Formula; System; Functional; Remark; Result
β-Si3N4(0001) surface with 6.0 NH2 and 6.0 NH groups per nm²; etch step (*N)2(*NH)SiF + CHF3(g) → (*N)2SiF2 + *NH(CHF2) (CHF3 breaking the Si-N back bond (to *NH)), surface unit cell of 1.50 nm²; rev-vdW-DF2//r2SCAN+rVV10; r2SCAN+rVV10 missed its lab check on barriers; "activation barrier (from the adsorbed state) 4.36 eV; transition-state energy (relative to the separated reactants) 4.07 eV; reverse barrier 1.32 eV; overall barrier (largest rise from any state to a later one) 4.36 eV"
Si(110) covered by a monolayer of hydrogen (one atom bound to each uppermost Si); reaction Si-H* + PCl3 → Si-PCl2* + HCl, 1.25 nm² surface unit cell; rev-vdW-DF2//r2SCAN+rVV10; r2SCAN+rVV10 missed its lab check on barriers; "activation barrier (from the adsorbed state) 1.82 eV; transition-state energy (relative to the separated reactants) 1.52 eV"
amorphous SiO2 with 4.1 OH per nm²; reaction O-H* + SiMe3(OEt) → O-SiMe3* + EtOH (first ligand exchange), 1.45 nm² cell; ωB97M-V//r2SCAN+rVV10 with a CCSD(T) cluster correction; "r2SCAN+rVV10 missed its lab check on barriers; one patch of a glass that a learned potential made"; "activation barrier (from the adsorbed state) 1.32 eV; transition-state energy (relative to the separated reactants) 0.29 eV; reverse barrier (from the adsorbed products) 1.45 eV"
clean Si(001)-2×1; "reaction SiH4(g) → SiH3* + H* (dissociative adsorption; SiH3 goes to the Ge atom and H to the Si atom) at the two atoms of one dimer (bare Si and bare Ge), 2.36 nm² cell"; RPBE//r2SCAN+rVV10; r2SCAN+rVV10 missed its lab check on barriers; "activation barrier (from the adsorbed state) 0.30 eV; transition-state energy (relative to the separated reactants) 0.43 eV; reverse barrier 1.73 eV; overall barrier (largest rise from any state to a later one) 0.43 eV"
bare Ru(0001); "reaction Hf(NO3)4 → HfN4O12* (with its ring open) at a full inhibitor layer of butanethiol (bound by BuSH → C4H9S* + ½ H2; 5.7 per nm²), 1.57 nm² cell"; r2SCAN+rVV10; "not checked against measurements; an unconfirmed saddle; the adsorbed precursor is ionized, so this holds only at about one per cell; the inhibitors move aside, over an unknown barrier"; activation barrier (from the adsorbed state) 2.38 eV
amorphous SiBCN with 8% H (modelled as Si28B24N54C8H10); reaction B-N + NH3 → B-NH2 + H-N of one molecule with one B-N bond, at one 1.58 Å bond picked as typical, with the attacked B bonded to 3 N, and the leaving N to 3 B and 1 Si at angles of 103°, 106° and 136° to the bond; PBE0-D3(BJ) on r2SCAN+rVV10 geometries; "barely checked against measurements; the glass is a bond-switching model; other bonds change too; this glass's gap and easiest reactions may be those of defects; probably about 0.2 eV too low, to judge by coupled cluster on molecules; includes the molecule's move from another atom, where it may react more easily"; activation barrier (from the molecule's lowest state beside the bond) 2.15 eV
bare Rh(111); reaction HfCl4 → HfCl3* + Cl*, 0.99 nm² cell; optB88-vdW//r2SCAN+rVV10; "r2SCAN+rVV10 missed its lab check on barriers; its electronic state is in doubt; r2SCAN+rVV10's magnetism here may be an artefact"; "activation barrier (from the adsorbed state) 0.23 eV; transition-state energy (relative to the separated reactants) -1.90 eV"
otherwise clean Ge(001)-2×1 under −1.5% in-plane strain; "reaction PH2* → PH* + H* (decomposition of an adsorbed fragment; the group's H moves to a surface Ge atom that is two bonds from its site, and its P atom bonds to a surface Ge atom that is two bonds from its site) at the two atoms of one dimer (Ge-PH2 and Ge-H), surface cell area 2.48 nm²"; r2SCAN+rVV10; "this method missed its lab check on barriers; a state with two lone dangling bonds may have a lower, spin-polarized form; its electronic state is in doubt; the path was followed in a higher electronic state"; "activation barrier 1.45 eV; reverse barrier 1.04 eV"
a-Al2O3 with a surface OH coverage of 7.2 per nm²; "reaction O-H* + Mo(NtBu)2(NMe2)2 → O-Mo(NtBu)2(NMe2)* + HNMe2 (Mo(NtBu)2(NMe2)2 = bis(tert-butylimido)bis(dimethylamido)molybdenum) at a full inhibitor layer of (dimethylamino)trimethylsilane (bound by SiMe3(NMe2) + H* → SiC3H9* + C2H7N; 2.7 per nm²), 1.11 nm² surface unit cell"; rev-vdW-DF2//r2SCAN+rVV10; "not checked against measurements; crowded by its periodic images; one patch of a glass that a learned potential made; the slab has a lower form"; activation barrier (from the adsorbed state) 3.00 eV
clean (110) facet of W; "reaction WCl5 → WCl4* + Cl* at a full inhibitor layer of acetic acid (bound by AcOH → C2H3O2* + ½ H2; 7.4 per nm²), 1.48 nm² surface unit cell"; optB88-vdW//r2SCAN+rVV10; "not checked against measurements; from a constrained structure, not a true saddle; the adsorbed precursor is ionized, so this holds only at about one per cell"; activation barrier (from the adsorbed state) 5.31 eV